DFT results

Q: What does WC give for LuAlHF5 [I4mm] (remark: doubtful: it includes the strain energy of another functional's geometry)?
A: The energy of mixing ΔE_mix (reference states: LuAlF6 and LuAlH6, both in space group Fm-3m) is 1.679 meV/atom.